{"formula": "hafnium ditelluride", "case": "nanosheet", "xc": "DFT (PBE)", "work function Φ [eV]": 4.75}
{"formula": "HfWSi4", "sg": "Amm2, No. 38", "xc": "DFT (r2SCAN)", "remark": "doubtful: it includes the strain energy of another functional's geometry", "heat of formation [eV per atom]": -0.16}
{"formula": "SrTiSi2", "sg": "Pmc21, No. 26", "xc": "DFT (PBE)", "heat of formation [eV per atom]": -0.27}
{"formula": "zinc-blende magnesium sulfide", "xc": "DFT (r2SCAN)", "Poisson's ratio (Hill)": 0.343, "longitudinal sound velocity vl (polycrystalline) [km/s]": 6.544, "vt (polycrystal) [km/s]": 3.201, "Debye temperature ΘD from the average sound velocity [K]": 378.1}